First-principles data

Crystal, Theory, Remark, Result
gas-phase reaction B(iPr)Cl2 → BHCl2 + propene, ωB97M-V//PBE0-D3(BJ), not checked against measurements, ΔH_298K for the reaction 130.2 kJ mol⁻¹; reaction Gibbs free energy at 298 K and 1 bar 82 kJ mol⁻¹; reaction Gibbs free energy at 500 K and 1 bar 49 kJ mol⁻¹; reaction Gibbs free energy at 700 K and 1 bar 16 kJ mol⁻¹
gas-phase ligand exchange Pt(MeCp)(CH3)3 + AlH3 → PtH(CH3)3 + AlH2(MeCp), PBE0-D3(BJ)//ωB97X-D3(BJ), "not checked against measurements; a species has a lower, rearranged form", 298 K reaction enthalpy 76.3 kJ mol⁻¹